Computed values

* CoPt₄Fe₃ [I4/mmm, #139]: DFT (r2SCAN) (remark: not the ground state; doubtful: the cells may be in different spin or electronic states, so their differences needn't come from the stated change) E_form -0.3 eV per atom
* Zn2Pb2AsP2Sb [P1]: PET-MAD-S 1.6 (machine-learned potential) E_form -0.1 eV per atom
* PtPdTe₃Se [P3m1, #156]: DFT (r2SCAN) E_form -0.4 eV per atom
* K₂PdCd₂Cl₈ [C2/m, #12]: DFT (r2SCAN) E_form -1.5 eV per atom
* ordered Ca₀.₅Sr₀.₅InCl₃ [R3, #146]: DFT (LDA) (remark: doubtful: it includes the strain energy of another functional's geometry) E_form -1.9 eV per atom
* Al₂Au₂Sn [P3m1, #156]: DFT (r2SCAN) E_form 0.0 eV per atom
* PbBiTe₃ [P-31m, #162]: DFT (LDA) (remark: doubtful: it includes the strain energy of another functional's geometry) E_form 0.0 eV per atom
* Ge₇Si₆C₃ [R3m, #160]: DFT (PBEsol) E_form 0.4 eV per atom
* Cd6Co [R-3]: SevenNet-l3i5 (machine-learned potential) E_form 0.1 eV per atom
* MnAgCuAl [F-43m, #216]: MACE-MPA-0 (machine-learned potential) E_form 0.0 eV per atom
* Ta₄HfW₅ [P4/mmm, #123]: WC (remark: doubtful: it includes the strain energy of another functional's geometry) E_form 0.0 eV per atom
* VNi₈ [I4/mmm, #139]: PET-OMat-S (machine-learned potential) E_form -0.1 eV per atom